According to r2SCAN, cristobalite-type BPO4 has an intensity of the strongest IR band in the 770–1250 cm⁻¹ region relative to the total IR intensity at all frequencies of 30 %, an IIR of the most intense line in the range 770–1250 cm⁻¹ of 1793 km/mol per formula unit and a summed intensity of all IR-active modes within 770–1250 cm⁻¹ per unit volume of 77.86 km/mol per Å³.

According to r²SCAN+rVV10, A15 Ta3Ge (space group Pm-3n) (element: Ta) has a Vzz(Ta) of 5.29 10²¹ V/m², a Ta quadrupolar asymmetry parameter ηQ of 0.00, a CQ(¹⁸¹Ta) of 405.86 MHz and a ¹⁸¹Ta NQR transition frequency ν(±5/2 ↔ ±7/2) of 86.97 MHz.